Simulation summary

When a full inhibitor layer of CF3C2H4SH (bound by CF3C2H4SH + OH* → C3H4SF3* + H2O) on non-crystalline Al₂O₃ with 7.2 surface OH groups per square nanometer (2.7 molecules per nm² in a 1.11 nm² surface cell) is calculated with optB88-vdW//r2SCAN+rVV10 (remark: r2SCAN+rVV10 missed its lab check on layers' densities and losses; one patch of a glass that a learned potential made; the full layer is unfavourable at 200 °C and 100 Pa; the slab has a lower form), the average ΔE of reaction per molecule is -0.08 eV and the reaction energy for refilling the vacancy left by the most weakly bound molecule is 0.11 eV. We ran ωB97M-V//r2SCAN+rVV10 on a full inhibitor layer of imidazole (bound by imidazole → C3H3N2* + H*, opening a bond of the surface) on a-Si₃N₄ with 4.3 NH₂/nm² and 4.3 NH/nm² (1.7 molecules per nm² in a 1.16 nm² surface cell) (remark: r2SCAN+rVV10 missed its lab check on layers' densities and losses; one more molecule would fit; one patch of a glass that a learned potential made; sensitive to the site; the slab has a lower form; this layer may not form) and found that its average ΔE of reaction per molecule is -1.35 eV and its reaction energy for refilling the vacancy left by the most weakly bound molecule is -1.28 eV.